{"compound": "Si2CGe", "space_group": "P3m1", "system": "(11-20) facet, 5.2 Å film", "method": "r²SCAN", "DOS within ~0.2 eV of E_F [states/eV per atom]": 0.182}
{"compound": "TiAg", "space_group": "P4/nmm", "system": "(110) facet, 6.0 Å film", "method": "r²SCAN", "DOS within ~0.2 eV of E_F [states/eV per atom]": 1.112}